Simulation summary

Ca₂CuO₃ [#71], indium substituting for copper (InCu), 1 in 5 by DFT (r2SCAN) => density of states N(E) averaged over approximately E_F ± 0.4 eV 0.160 states/eV per atom
AgCs₄CuNb₂S₈ [#22] by hybrid DFT (HSE06) => formation energy -1.19 eV atom⁻¹
As₂In₂ORb₂ [#12] by hybrid DFT (HSE06) (remark: doubtful: it includes the strain energy of another functional's geometry) => formation energy -0.82 eV atom⁻¹
AlO₄W [#12], gold substituting for tungsten (AuW), 1 in 6 by BEEF-vdW => calculated largest energy gap near the Fermi level 0.596 eV, calculated E_gap (HOMO-LUMO) 0.475 eV
Sb₃Te₂ [#166] by hybrid DFT (HSE06) => density of states N(E) averaged over approximately E_F ± 0.2 eV 0.462 states/eV per atom
Ga₅Rh₆Sc [#12], neutral scandium on the rhodium site (ScRh) (next to 7 Ga, 6 Rh and 1 Sc), 36-atom cell by r2SCAN+D3(BJ)-ATM => density of states N(E) averaged over approximately E_F ± 0.4 eV 0.377 states/eV per atom
Ge₂P₃SbZn₂ [#5] by hybrid DFT (HSE06) => G_Hill 46.42 GPa, E_VRH 114.8 GPa, ν_VRH 0.237, polycrystalline longitudinal elastic wave velocity v_l 5.394 km/s, polycrystalline shear wave velocity 3.167 km/s, Debye characteristic temperature from elastic data 373.0 K
FeCo2Al8 [Immm], (001) surface, 5.3 Å film by EAM (force field) (remark: not the ground state) => E_surf 1.31 J/m^2
Pt₄S₅Se₅Zr [#8] by r2SCAN+D3(BJ) => calculated direct band gap 0.878 eV
MgFe2P2O8 [P1] by r2SCANh => largest on-site spin moment 3.729 Bohr magnetons
D019 Ir₃Mo, tantalum substituting for molybdenum (TaMo), 1 in 6 by DFT (r2SCAN) => density of states N(E) averaged over approximately E_F ± 0.4 eV 0.556 states/eV per atom
La₇Rh₃ [#186], strontium substituting for lanthanum (SrLa) (site 2 of 3), 1 in 28 by hybrid DFT (HSE06) => calculated E_gap (HOMO-LUMO) 0.000 eV
MgSnP [P4/nmm] by DFT-PBEsol => incompressibility 40 GPa
Al₂GaLaPd, (100) thin film, about 9 Å thick ({100} on the underlying tetragonal axes), with Tl for the outermost Al by DFT-PBEsol => mean NN distance 2.674 Å, thickness between the outermost atoms 8.121 Å, nearest-neighbor distance between a substituted site and the rest of the film 2.763 Å
Ni₂YZn₄, (100) thin film, about 10 Å thick (on the ordered crystal's own axes), with Ag for the outermost Zn by mBEEF => density of states N(E) averaged over approximately E_F ± 0.2 eV 0.703 states/eV per atom
C49 Si₂Ti [#63], molybdenum substituting for titanium (MoTi), 25% Mo by hybrid DFT (HSE06) => density of states N(E) averaged over approximately E_F ± 0.4 eV 0.305 states/eV per atom
OSn(010) [#19], 13.6 Å film by sX-LDA => calculated energy band gap 1.50 eV; vs expt.: bulk OSn (P4/nmm): band gap 0.7 eV
BaFe2F8 [C2], O substituting for F (site 2 of 4), 1 in 24 by r2SCAN+rVV10 => calculated largest energy gap near the Fermi level 2.233 eV, calculated E_gap (HOMO-LUMO) 2.233 eV
CaTi2O4-type Fe₃O₄, iridium substituting for iron (IrFe) (site 1 of 2), 1 in 18 by HISS (remark: not the ground state; doubtful: the cells may differ in a second way, such as a distortion that only some of them made, so their differences needn't come from the stated change) => total spin magnetic moment of the cell 77 Bohr magnetons, largest on-site spin moment 4.212 Bohr magnetons
Cs₂S(110) [#62], 13.5 Å film by DFT (LDA) (remark: doubtful: it includes the strain energy of another functional's geometry) => E_surf 0.30 J/m^2
TiPd4Al3 [R-3m] by DFT-PBEsol => frequency of the lowest Γ-point optical mode (negative values denote imaginary frequencies) 59.32 cm-1
AsScTe [#129] by DFT (r2SCAN) => density of states N(E) averaged over approximately E_F ± 0.2 eV 0.329 states/eV per atom
Cu₇Pd₅ [#12] by PET-OMAD-S (machine-learned potential) => incompressibility 169 GPa
NbW3MoC5 [P3m1], neutral C vacancy (site 3 of 5), 40-atom cell by DFT-PBEsol => density of states N(E) averaged over approximately E_F ± 0.4 eV 0.301 states/eV per atom